At the HSE06 level, TiBiAl2O6 [P4/mmm] shows a magnetic moment of 0.1 μB/atom.